Simulation summary

GeHfSi<sub>3</sub>Ti<sub>3</sub> in Pm was studied in GGA-PBEsol, where its unit-cell parameter a equals 5.067 Å, its lattice parameter b equals 3.684 Å, its unit cell dimension c equals 6.612 Å, its crystal density equals 6.445 g/cc, its mean nearest-neighbour (NN) spacing equals 2.519 Å and its cell angle beta (conventional cell) equals 90.53 degrees.
GeHfO<sub>6</sub>Sc<sub>2</sub> in R-3 (at 3 GPa) was studied in PET-OMAD-S+D3(BJ) (machine-learned potential), where its V/N equals 12.5 Å³/atom.
Within GGA-PBEsol, Ba<sub>2</sub>NbO<sub>6</sub>Ti in P4/mmm (at 5 GPa) is found to have a V/N of 12.7 Å³/atom.
Within HSE06 hybrid DFT, CsCu<sub>3</sub>S<sub>2</sub> in P-3m1 is found to have a computed minimum direct band gap of 2.723 eV.